diantimony trisulfide, free-standing 2D crystal, biaxially strained in plane by +1.6%; PBE; energy relative to the unstrained structure 2.281 meV/atom; mean in-plane 2D stress (positive = tensile) 0.634 N/m
InGaAl2N4 (P-42m), +1.6% uniaxial strain along [001], other dimensions held; PBEsol; energy relative to the unstrained structure 2.170 meV/atom; σ (uniaxial, tension positive) 3.865 GPa